DFT results

* NiCu5Al2 (space group P4/mmm, #123): DFT (r2SCAN) Re ε_r at 633 nm wavelength -14, imaginary part of the relative permittivity at 633 nm 11
* Cs2Rb3TlI6 (space group C2/m, #12): r2SCAN+rVV10 computed band gap 3.94 eV
* K2TlAsBr6 (space group R3, #146): r2SCAN shifted to the HSE06 gap+SOC refractive index perpendicular to the c axis at 589 nm 2.52, RI at 589 nm (along c) 2.49
* Ca8IrIn2 (space group C2/m, #12): DFT (r2SCAN) atomic volume 31.1 Å^3/atom
* Li5BiS4 (space group Immm, #71): DFT (r2SCAN) effective electron mass in the a direction 0.24 m0, m_e*[010] 0.99 m0, electron effective mass along c 1.4 m0
* CsErS2 (space group R-3m, #166): r2SCAN+rVV10 5p orbital population per Cs atom (occupied states) 5.9, occupied Cs 5p band center relative to the valence band maximum -8.08 eV, 5d orbital population per Er atom (occupied states) 1.8, 3p orbital population per S atom (occupied states) 4.9, occupied S 3p band center relative to the valence band maximum -1.46 eV
* Y2RuZn (space group P4/mmm): DFT (r2SCAN) wavelength of the dip in reflectivity 400 nm, reflectance at the dip 44 %
* Ni6SiTe2 (space group I4mm): DFT (r2SCAN) avg. Bader charge (Ni) -0.04 e, avg. Bader charge (Si) 0.44 e, avg. Bader charge (Te) -0.08 e
* Sc2ZrIr (space group Cmcm, #63): DFT (r2SCAN) ω_p 2.89 eV, RMS Fermi velocity 2.83 ×10⁵ m/s, ρ_0λ product 17.5 ×10⁻¹⁶ Ω m², min. plasma freq. 1.83 eV, maximum Drude plasma frequency 4.02 eV, resistivity–mean free path product along the best axis 9.32 ×10⁻¹⁶ Ω m²
* Ca2In3Ge2 (space group Cmmm): DFT (r2SCAN) ⟨V_Bader⟩(Ca) 14.9 Å3, ⟨V_Bader⟩(In) 30.4 Å3, ⟨V_Bader⟩(Ge) 28.1 Å3
* SmPd2Si2 (space group I4/mmm, #139): DFT (r2SCAN) d_NN(Si–Si) 2.35 Å, minimum palladium–silicon bond distance d_min 2.46 Å, minimum samarium–silicon bond distance d_min 3.19 Å
* C3H4F3NO (space group P2_1/c, #14): r2SCAN+rVV10 avg. Bader charge (C) 1.26 e, avg. Bader charge (H) 0.21 e, avg. Bader charge (O) -1.25 e, avg. Bader charge (N) -1.33 e, avg. Bader charge (F) -0.68 e
* Ag3IrF7 (space group Cm, #8): DFT (r2SCAN) avg. Bader charge (Ag) 0.81 e, avg. Bader charge (Ir) 2.11 e, avg. Bader charge (F) -0.65 e
* Ti6VGa (space group Amm2): DFT (r2SCAN) d(log moment)/d(log volume) 1.46, bulk modulus under hydrostatic loading 109 GPa
* Zr3Pd2Zn (space group P4/mmm, #123): DFT (r2SCAN) 4d orbital population per Zr atom (occupied states) 3.1, occupied Zr 4d band centre relative to E_F -2.19 eV, 4d orbital population per Pd atom (occupied states) 9.2, occupied Pd 4d band centre relative to E_F -3.88 eV, 3d orbital population per Zn atom (occupied states) 9.9, occupied Zn 3d band centre relative to E_F -7.45 eV
* Ag6BiCl12 (space group R-3, #148): hybrid DFT (HSE06) computed direct gap E_g^dir 0.27 eV
* MnSbTe2I (space group C2/m, #12): r2SCAN+rVV10 ΔE to next VB (same spin) 0.01 eV
* Ag2GaSnS4 (space group I-4, #82): DFT (r2SCAN) ρ × λ (worst axis) 140 ×10⁻¹⁶ Ω m², current spin polarisation P -55 %
* Ni6GaAs (space group P4/mmm, #123): DFT (r2SCAN) avg. Bader charge (Ni) -0.05 e, avg. Bader charge (Ga) 0.46 e, avg. Bader charge (As) -0.13 e
* Fe4NiPt3 (space group C2/m, #12): DFT (r2SCAN) d(log moment)/d(log volume) 0.43, bulk modulus under hydrostatic loading 209 GPa
* Y3CoRu2 (space group P4/mmm): DFT (r2SCAN) ω_p 4.15 eV, RMS Fermi velocity 5.17 ×10⁵ m/s, ρ_0λ product 16.2 ×10⁻¹⁶ Ω m², min. plasma freq. 1.81 eV, maximum Drude plasma frequency 4.92 eV, resistivity–mean free path product along the best axis 12.0 ×10⁻¹⁶ Ω m²
* Y2MgRh5Ge2 (space group P4/mbm, #127): DFT (r2SCAN) bare Drude plasma energy 3.44 eV, lowest unscreened intraband plasma energy over electric-field directions 2.04 eV, lowest bulk plasmon energy 12.97 eV, −ε_1/ε_2 at 633 nm 0.18, solar absorptivity of the opaque material 43 %, daylight transmittance of a 10 nm film 32 %
* YTa3C4 (space group Cmmm, #65): DFT (r2SCAN) bare Drude plasma energy 5.53 eV, lowest unscreened intraband plasma energy over electric-field directions 5.24 eV, lowest bulk plasmon energy 21.78 eV, solar absorptivity of the opaque material 46 %, daylight transmittance of a 10 nm film 47 %, hyperbolic bandwidth 0.00 eV
* TaCu3Zn2 (space group P4/mmm, #123): DFT (r2SCAN) atomic volume 13.2 Å^3/atom
* Zr4GaGe7 (space group I-4m2, #119): DFT (r2SCAN) atomic volume 18.1 Å^3/atom
* FrMnAtO6 (space group P312): r2SCAN+U magnetic moment per atom 0.00 μB/atom
* Ba5Zr2N6 (space group C2/c, #15): DFT (r2SCAN) m_e* (DOS) 0.62 m0, effective density of states in the conduction band at 300 K 1.2e+19 cm^-3, energy difference between the first and second conduction bands 0.35 eV, hole effective mass 7.8 m0, valence-band density-of-states effective mass 7.0 m0, effective density of states at the valence band edge at 300 K 4.7e+20 cm^-3
* Ba3Sr3In2Ga (space group P-62m, #189): DFT (r2SCAN) electric field gradient V_zz at Ga 2.55 ×10²¹ V/m², asymmetry parameter η of the Ga EFG tensor 0.00, unsigned quadrupole coupling constant (QCC) of Ga 10.6 MHz, frequency of the uppermost Ga NQR line 5.28 MHz
* Y2CrZnAs2O2 (space group P-4m2, #115): DFT (r2SCAN) Re ε_r at 633 nm wavelength 8.9, imaginary part of the relative permittivity at 633 nm 0.62
* C20H12N2O4Pb (space group P-1, #2): r2SCAN+rVV10 formation energy from the elements -0.21 eV atom⁻¹
* C16H17ClO6 (space group C2, #5): r2SCAN+rVV10 shifted to the HSE06 gap energy at which direct absorption first reaches 1 per micrometre 4.93 eV, computed E_onset − E_g 0.04 eV, energy at which direct absorption first reaches 10 per micrometre 4.99 eV, optical absorption coefficient for vertical transitions at a wavelength of 589 nm 0.00 per μm, theoretical maximum power conversion efficiency of a 0.5 μm thick solar cell from direct absorption 0.0 %
* AlNbVO6 (space group P4_2nm, #102): r2SCAN+U effective mass of electrons 8.90 m0